First-principles data

When V₂O₃ (vanadium(III) oxide) (Cmc2₁, orthorhombic) is calculated with r2SCAN+U, the volumetric mass density is 3.10 g/cc and the ΔE vs. competing phases is 258 meV atom⁻¹. When V2O3 (R-3c) is measured, the density is 4.87 g/cm³ (293 K).
When LuTeI (R3m) is calculated with r2SCAN+rVV10, the volumetric mass density is 6.53 g/cc, the ΔE vs. competing phases is 50 meV atom⁻¹ and the cohesive energy is 4.34 eV per atom.
We ran DFT-r2SCAN on H3 Ni1 Ti1 (Cmcm, orthorhombic) and found that its volumetric mass density is 5.35 g/cc, its ΔE vs. competing phases is -11 meV atom⁻¹, its cohesive energy is 3.62 eV per atom and its DOS at the Fermi level is 0.32 per eV per atom.
When B1 Pd6 Tl2 (Fm-3m, cubic) is calculated with DFT-PBE, the volumetric mass density is 12.15 g/cc, the ΔE vs. competing phases is -43 meV atom⁻¹, the cohesive energy is 3.90 eV per atom and the DOS at the Fermi level is 0.45 per eV per atom.
When LiFeO₂ (lithium iron(III) oxide) (P-31m, trigonal) is calculated with r2SCAN+U, the volumetric mass density is 4.57 g/cc and the ΔE vs. competing phases is 88 meV atom⁻¹. When LiFeO2 (cubic, Fm-3m) is measured, the density is 4.368 g/cm³ (single crystal).
When Ca1 Pb1 Zn1 (P3m1, trigonal) is calculated with DFT-r2SCAN, the volumetric mass density is 6.76 g/cc, the cohesive energy is 2.56 eV per atom and the DOS at the Fermi level is 0.36 per eV per atom.
When Co6 Y1 (P4₂/mnm, tetragonal) is calculated with DFT-r2SCAN, the volumetric mass density is 7.88 g/cc, the ΔE vs. competing phases is 37 meV atom⁻¹, the cohesive energy is 4.69 eV per atom and the DOS at the Fermi level is 0.48 per eV per atom.
We ran DFT-r2SCAN on Mg1 O6 Pb1 Te2 (P-3m1, trigonal) and found that its volumetric mass density is 5.17 g/cc, its ΔE vs. competing phases is 93 meV atom⁻¹ and its cohesive energy is 4.08 eV per atom.
We ran DFT-r2SCAN on Cu1 Hf1 K1 S3 (Cmcm, orthorhombic) and found that its volumetric mass density is 4.89 g/cc and its cohesive energy is 4.81 eV per atom.
We ran DFT-HSE06 on Cd1 Cs1 Cu3 F12 (R-3m, rhombohedral) and found that its volumetric mass density is 3.91 g/cc.
We ran r2SCAN+U on Co1 Mg1 O2 (R-3m, rhombohedral) and found that its volumetric mass density is 5.04 g/cc and its ΔE vs. competing phases is 4 meV atom⁻¹.
When Na2W2O7 (C2/m) is calculated with DFT-PBE, the volumetric mass density is 4.83 g/cc and the cohesive energy is 5.88 eV per atom.
We ran r2SCAN+D4 on IF3 (Pnma) and found that its volumetric mass density is 4.29 g/cc and its ΔE vs. competing phases is 122 meV atom⁻¹.
We ran DFT-r2SCAN on Ac2 As1 H1 O2 (Cm, monoclinic) and found that its volumetric mass density is 7.77 g/cc.
We ran DFT-r2SCAN on Ca1 Mg1 Pb1 (Pnma, orthorhombic) and found that its volumetric mass density is 5.42 g/cc, its cohesive energy is 2.78 eV per atom and its DOS at the Fermi level is 0.04 per eV per atom.
We ran r2SCAN+rVV10 on Cs3CuCl5 (C2/c) and found that its volumetric mass density is 3.90 g/cc, its ΔE vs. competing phases is 51 meV atom⁻¹ and its cohesive energy is 3.26 eV per atom.
We ran DFT-r2SCAN on TlGaTe₂ (thallium gallium telluride) (I4/mcm, tetragonal) and found that its volumetric mass density is 6.92 g/cc, its ΔE vs. competing phases is -70 meV atom⁻¹ and its cohesive energy is 2.82 eV per atom.
When Na5 S4 Tl1 (Pmn2₁, orthorhombic) is calculated with DFT-r2SCAN, the volumetric mass density is 3.02 g/cc, the ΔE vs. competing phases is 24 meV atom⁻¹ and the cohesive energy is 2.98 eV per atom.
When Fe3 K2 O6 Tl1 (P1, triclinic) is calculated with DFT-r2SCAN, the volumetric mass density is 4.32 g/cc and the cohesive energy is 4.49 eV per atom.
We ran DFT-r2SCAN on brannerite cadmium metavanadate and found that its volumetric mass density is 4.80 g/cc, its ΔE vs. competing phases is -12 meV atom⁻¹ and its cohesive energy is 5.35 eV per atom. Measurements on it find a density of 4280 kg/m³, or 4.28 g/cm³.
When W2Ru5SnB2 (Cmmm) is calculated with DFT-PBE, the volumetric mass density is 12.46 g/cc, the cohesive energy is 6.71 eV per atom and the DOS at the Fermi level is 0.30 per eV per atom.
We ran r2SCAN+rVV10 on LiAgS (Fddd) and found that its volumetric mass density is 4.70 g/cc, its ΔE vs. competing phases is 33 meV atom⁻¹ and its cohesive energy is 3.40 eV per atom.
When Pd1 Rh1 (P-3m1, trigonal) is calculated with DFT-r2SCAN, the volumetric mass density is 11.87 g/cc, the ΔE vs. competing phases is 67 meV atom⁻¹ and the cohesive energy is 4.70 eV per atom.
We ran DFT-PBE on Be6O3N2 (R3m) and found that its volumetric mass density is 2.80 g/cc, its ΔE vs. competing phases is 45 meV atom⁻¹ and its cohesive energy is 5.77 eV per atom.